[r²SCAN+rVV10] Rb2CePmSe4 (rubidium cerium promethium selenide) in P2/m: net magnetic moment excluding Pm 4f moments = 0.00 μB per formula unit
[r²SCAN+rVV10] Cs3CePm2S6 in C2/m: net magnetic moment excluding Pm 4f moments = 1 μB per formula unit, magnetic polarization J without the 4f moments of promethium = 0.032 T